Computed values

| Compound | Space group | Functional | Result |
|---|---|---|---|
| L12 LuAl₃ | Pm3̄m | r2SCAN | DOS(EF) 0.28 per eV per atom |
| cubic Na₃SbS₄ | - | r2SCAN | energy above the hull (EAH) 5 meV atom⁻¹; cohesive energy 3.13 eV atom⁻¹; ρ_calc 2.87 g/cc; formation enthalpy with spin-orbit coupling -0.933 eV atom⁻¹ |